Calculated properties

PdLa in I41/amd | DFT (r2SCAN) | V/N: 25.7 A^3/atom
Br–Ge5–NC film with a strain of −2% and hole doping of 25×10¹² cm⁻² | LDA (rigid bands) | Stark shift of the band gap: -3 meV | gate-stack CET: 1.52 nm
Ti3AlNd3O12(11-1) surface in P1 | DFT (r2SCAN) | surface energy per unit area: 1.27 J/m²
Nb3NiSi3 in Immm, interstitial He | DFT (r2SCAN) | interstitial helium binding energy: -2.37 eV | volume change on inserting one He atom: 4.2 Å³ | change in total cell magnetisation on addition of one helium atom: 0.00 μB